HSE06 with r2SCAN's spin-orbit shift predicts that a SnS/PdS2 van der Waals heterostructure has a theoretical band gap of the bottom layer of 2.21 eV and a theoretical band gap of the top layer of 2.13 eV. HSE06 with r2SCAN's spin-orbit shift gives a ZnPS3/SnS2 van der Waals heterostructure a theoretical band gap of the bottom layer of 2.46 eV and a theoretical band gap of the top layer of 3.43 eV. HSE06 with r2SCAN's spin-orbit shift gives a WSeS/Mo0.75W0.25Se2 van der Waals heterostructure a theoretical band gap of the bottom layer of 1.78 eV and a theoretical band gap of the top layer of 1.90 eV. HSE06 with r2SCAN's spin-orbit shift predicts that a CdI2/PtSeS van der Waals heterostructure has a theoretical band gap of the bottom layer of 2.11 eV and a theoretical band gap of the top layer of 3.12 eV.